Calculated properties

amorphous SiO2 surface with an OH density of 4.1 nm⁻², etch step (*O)Si(OH)3 + H2O(g) → *OH + Si(OH)4(g) (H2O breaking the last Si-O back bond, with a neighbouring group of the surface as the proton's relay; once the site has reacted with 1 H2O), one Si at the site coordinated before the step to O at 1.61, 1.62, 1.63 and 1.64 Å, 1.45 nm² simulation cell by RPBE//r2SCAN+rVV10 (remark: r2SCAN+rVV10 missed its lab check on barriers; one patch of a glass that a learned potential made; one site of one small amorphous model; the surface is metastable, as it has a lower form) -> activation barrier (from the adsorbed state) 1.27 eV, transition-state energy (relative to the separated reactants) 1.06 eV, reverse barrier (from the adsorbed products) 1.62 eV, overall barrier (largest rise from any state to a later one, desorption included) 1.27 eV